Computed values

With r2SCAN meta-GGA, we obtain for LiNbOsSi (space group No. 216) a crystal density of 9.563 g/cc, a mean nearest-neighbour (NN) spacing of 2.618 angstrom, an a-axis length of 6.046 angstrom and a mean Si-site bond distance (CN = 8) of 2.618 angstrom.

With PET-OMat-S+D3(BJ) (machine-learned potential), we obtain for Li2InGaO4 (space group I-4) (at 12 GPa) a volume of 10.6 A^3/atom.

Calculations on ZnThBr6 (space group No. 12) with optB86b-vdW yield an electron effective mass of 0.57 m_0.

Calculations on Ba2AuCu (space group No. 160) (+1.2% uniaxial strain along [1-100]) with DFT (PBEsol) yield a lowest Γ-point phonon frequency excluding acoustic modes (imaginary reported as negative) of 47.38 cm^-1.

Calculations on CoNi3Al2 (space group No. 10) with HSE06 hybrid DFT (remark: doubtful) yield a volume of 11.7 A^3/atom.

With SOGGA, we obtain for Ti4Co2Al3Ga3 (space group I4/mmm) (remark: doubtful) a volume of 14.0 A^3/atom.

With DFT (PBEsol), we obtain for Ta2Nb2Pt (space group Cm) (+3.6% uniaxial strain along [010]) a calculated band gap of 0.00 eV.

With DFT (PBEsol), we obtain for BaRh2B2 (space group No. 139) a basal-plane ρe-ph at 300 K of 19.62 μΩ cm, an e-ph resistivity at 300 K (I ∥ c) of 38.20 μΩ cm, an electron-phonon coupling constant λ of 0.239 and an electron mean free path at 300 K of 12.65 nm.

With PET-MAD-S 1.6+D3(BJ) (machine-learned potential), we obtain for SrHfF6 (space group R-3m) a lowest Γ-point phonon frequency excluding acoustic modes (imaginary reported as negative) of -79.57 cm^-1.

Calculations on EuRhGa (space group No. 129) with r2SCAN meta-GGA yield a mean density of states in a window of roughly ±0.2 eV centred on EF of 0.970 states/eV per atom, a spin polarisation near the Fermi level of 82.02 %, a Voigt–Reuss–Hill shear modulus of 29.85 GPa, a Hill-averaged Young's modulus of 75.62 GPa, an elastic constant C11 of 108.3 GPa and an elastic constant C12 of 43.85 GPa.

Calculations on Ag2Se3Mo3O16 (space group No. 5) with SevenNet-l3i5 (machine-learned potential) (remark: without LO-TO splitting) yield a highest Γ-point phonon frequency of 945 cm^-1.

With HSE06 hybrid DFT, we obtain for BaAg2S2 (space group No. 141) a calculated Eg (direct) of 3.230 eV.